Computed values

low-density a-InGaZnO4 (ρ = 5.53 g/cm³), O atom (bonded to 2 In and 1 Zn at 1.90 to 2.09 Å), sample 4, generated by quenching, no defect introduced by HSE06 on r2SCAN geometries (remark: such values missed their lab check; a learned potential made the glass) => ¹⁷O C_Q 2.75 MHz